DFT results

At the hybrid DFT (HSE06) level, a Co-for-B substitution (Co(B)) in BN in F-43m, #216 shows a distance from the Co atom to its nearest neighbour, N (charge -1) of 1.80 Å and a displacement of the Co atom from the lattice site (charge -1) of 0.00 Å.
According to DFT (r2SCAN), Co on Sc's site in ScAl7N8 in Cm (an ordered alloy) has a distance from the Co atom to its nearest neighbour, N (charge 0) of 1.93 Å and a displacement of the Co atom from the lattice site (charge 0) of 0.05 Å.